Simulation summary

ordered Hf<sub>0.5</sub>Zr<sub>1.5</sub>Ga (Fmm2) / PBEsol / volume 19.5 Å³ per atom
orthorhombic ZnSiN2 (Pna21) / PBEsol / volume 10.3 Å³ per atom
MoPAs (Cmc2<sub>1</sub>) / PET-OMat-S (machine-learned potential) / volume 15.9 Å³ per atom
Fe<sub>6</sub>Co<sub>5</sub>Ni (Cmmm) / PET-OMat-S (machine-learned potential) / volume 11.5 Å³ per atom